Computed values

an O vacancy near the interface of SiO2 on the polar faces of 4H-SiC (model 3), 3.8 Å into the amorphous SiO2 from interface 1, the Si face, (0001), of 4H-SiC against SiO2, at a site bonded to 2 Si by r2SCAN (remark: one site in one model; a metastable level in HSE06; includes a wider rearrangement of the stack; the carrier is trapped on other atoms nearby; its rebonding leaves an atom further out short of a bond; not converged with the cell's size; the same calculation in HSE06 missed its lab check) → thermodynamic charge-state transition energy (+2/+1) measured from the valence band top of 4H-SiC 1.21 eV
polar o-Hf<sub>0.5</sub>Zr<sub>0.5</sub>O<sub>2</sub> with 6.25% of the cations replaced by Lu and 1.56% of the O sites left vacant as compensation, (111) film at 0% biaxial strain, one quasi-random Hf15Zr15Lu2O63 cell, lowest unconstrained path found for polarization reversal in 32 formula units by HSE06 on r2SCAN+rVV10 geometries (remark: not checked against measurements; its saddle is one of uniform reversal) → ΔE<sub>sw</sub> (switching barrier) 41.8 meV per formula unit
cubic SrTiO<sub>3</sub> (Pm-3m) with Cl at 4.17% of the O positions and a dopant density of 2.1 × 10²¹ /cm³, periodic array of neutral dopants, at the undoped r2SCAN lattice, no spin-orbit coupling by r2SCAN (remark: not checked against measurements; forms that distort the whole host were lower) → free electrons per dopant 1
non-crystalline In-Ga oxide of metal composition In:Ga = 1:1, O atom (bonded to 2 In and 1 Ga; 2.69 Å from the defect) (the lower in coupling of 2 such) at an O vacancy holding two H (charge 0; as two H on metals; the missing O was bonded to 3 In and 1 Ga; nearest metals In at 1.9 Å, In at 2.1 Å, Ga at 2.4 Å, In at 2.5 Å and In at 3.9 Å) by LAK on r2SCAN geometries (remark: such values missed their lab check; a learned potential made the glass) → NQCC C_Q for ¹⁷O 4.11 MHz
H-passivated Ge(001)-(2×1), reaction AsH3(g) + H* → AsH2* + H2(g) (exchange with a surface group; the two bonds swap partners) at a surface Ge atom, 2.56 nm² cell by transition-state theory on RPBE//r2SCAN+rVV10 (remark: not checked against measurements) → log10(rate/s⁻¹) per free site from the gas at 1 Torr, 300 °C -13.1, log10(rate/s⁻¹) per free site from the gas at 1 Torr, 400 °C -10.7, log10(rate/s⁻¹) per free site from the gas at 1 Torr, 500 °C -8.8
bare GaAs(110) surface, Cl atom (in Cl5Si2; bonded to Si; one of 5 alike) of reacted Si2Cl6 (split into Cl5Si2 (on As) and Cl (on Ga)), coverage 0.74 per nm² by r2SCAN+rVV10 (remark: other products may be lower) → chlorine–silicon bond length 2.03 Å, z − z(top heavy atom of the adsorbate-free surface) 3.9 Å
a-HfO<sub>2</sub>/a-InGa<sub>3</sub>Zn<sub>2</sub>O<sub>8</sub> stack, O atom (bonded to 1 H at 1.00 Å and 3 Ga at 1.97 to 2.20 Å; bonded to the added H; 3.2 Å into the amorphous InGa3Zn2O8 from the interface) at Ti on Ga's site with added H (charge +2; 2.7 Å into the amorphous InGa3Zn2O8 from the interface) in a stack by r2SCAN ΔSCF on HSE06 geometries (remark: atoms' shifts narrowly missed their lab check; one small model of the interface; includes a wider rearrangement of the stack) → change in the same atom's O 1s binding energy on introducing the defect 1.18 eV
NH<sub>3</sub>-mediated hydrolytic cleavage of the Si–Si bond of the silicon model cluster Si(SiH<sub>3</sub>)<sub>3</sub>-SiH<sub>3</sub> in water, 3 further explicit waters, etchant at 1 mol/L, associative path by ωB97M-V/SMD//B3LYP-D4 (remark: this method missed its lab check) → Gibbs energy change ΔG for forming the prereaction complex from the separated reactants at 25 °C 30.5 kJ/mol, free energy of TS1 (Si–O formation with H transfer) relative to the isolated reactants at 25 °C 86.1 kJ/mol, free energy of intermediate 1 (adduct) at 25 °C with respect to the separated reactants 77.1 kJ/mol, ΔG(separated reactants → TS2) for Si–Si bond cleavage at 25 °C 110.5 kJ/mol, G(INT2) − G(separated reactants) at 25 °C (bond broken, new group on the center) 97.2 kJ/mol, relative free energy of the product complex (PC) at 25 °C, with the sum of the isolated reactants set to zero -15.4 kJ/mol
single Ta atom adsorbed on Nb(110) by PBEsol (remark: the same calculation in r2SCAN+rVV10 missed its lab check on metal adatoms) → E<sub>b</sub> of the adatom relative to the free atom (negative = bound) -6.971 eV
Cu (space group Fm-3m, no. 225), Co-S complex formed by replacing two Cu atoms with one Co and one S, 108-site supercell by RPBE on rescaled r2SCAN geometries (remark: not checked against measurements; only an order of magnitude, with no vibrational entropy) → log₁₀ K<sub>eq</sub> for the pairing reaction X + Y ⇌ XY at 100 °C (dilute limit, concentrations normalized per host atom) 2.9, log₁₀ K<sub>eq</sub> for the pairing reaction X + Y ⇌ XY at 400 °C (dilute limit, concentrations normalized per host atom) 2.2
non-crystalline In-Zn oxide of metal composition In:Zn = 2:1, O atom (bonded to 3 In and 1 Zn at 2.04 to 2.21 Å), defect-free, quenched sample 5 by r2SCAN (remark: such values missed their lab check; a learned potential made the glass) → NQCC C_Q for ¹⁷O 1.26 MHz, EFG asymmetry parameter η 0.51
the third intermediate in the aqueous cleavage of the Si-N bond of Si(NHSiH3)(NH2)2-NHSiH3 (a cluster model of silicon nitride) by water, 3 further explicit waters, in pure water, associative path; at this point: adduct by B3LYP-D4/C-PCM → length of the Si–N bond to the leaving group 1.747 Å, angle subtended at the central atom by the added group and the leaving group 115 degrees
reaction Rh(MeCp)* + H* → Rh* + MeCpH* on Rh(211), MeCpH: 1-methylcyclopentadiene by harmonic transition-state theory on r2SCAN+rVV10//rev-vdW-DF2 (remark: the same calculation in rev-vdW-DF2 missed its lab check on barriers; an adsorbate's ring lies on the surface, and has nearly left its metal; the saddle is only one stage's, and another may be higher; the barrier may be too low, as DFT didn't follow the whole path; DFT didn't follow the whole path; the slab's lower magnetic state isn't used) → log10 of the forward rate coefficient in s⁻¹ per surface site at 200 °C, for unit coverages of the reactants -5.0, log10 of the forward rate coefficient in s⁻¹ per surface site at 300 °C, for unit coverages of the reactants -2.0, log10 of the forward rate coefficient in s⁻¹ per surface site at 400 °C, for unit coverages of the reactants 0.1
alpha-Al<sub>2</sub>O<sub>3</sub> (space group R-3c, no. 167), Zr substitutional on Al adjacent to a La substitutional on Al, charge +2, spin 1/2, about C1 symmetry, nucleus: Zr with 6 O at 2.00 to 2.10 Å, part of the defect, 5.41 Å from the atom with the most spin by PBEsol on HSE06 geometries (remark: the isotropic part is numerically unsure by about 3 MHz; the isotropic part lacks core polarization) → ⁹¹Zr Fermi contact term A<sub>iso</sub> 0.35 MHz
amorphous In-Zn oxide (In:Zn = 5:1), Zn atom (bonded to 5 O; to 4 O without the defect; 3.35 Å from the defect) at an O vacancy holding two H (charge 0; as two H on metals; the missing O was bonded to 3 In; nearest metals In at 1.8 Å, In at 2.2 Å, In at 2.3 Å, In at 3.1 Å and In at 3.3 Å) by r2SCAN (remark: such values missed their lab check; a learned potential made the glass; includes a lasting rearrangement of the glass) → ⁶⁷Zn quadrupolar coupling constant C_Q 18.1 MHz, EFG asymmetry parameter η 0.70
cubic Y2O3 (space group Ia-3), Fe on Y's site, charge -1, spin 2, on the Y site with 6 O at a mean 2.28 Å, about Ci symmetry, nucleus: O with 3 Y at 2.22 to 2.28 Å and 1 Fe at 2.30 Å, 2.3 Å from the atom with the most spin, mean of 4 alike by HSE06 → isotropic hyperfine interaction with the oxygen-17 nucleus -6.61 MHz, ¹⁷O dipolar hyperfine coupling T (A∥ = a<sub>iso</sub> + 2T) -1.41 MHz, eQV_zz/h at the ¹⁷O nucleus -1.83 MHz, EFG asymmetry parameter η 0.06, net spin within the atom's Voronoi cell 0.033 electrons, integrated s spin density inside the atomic PAW sphere 0.003 electrons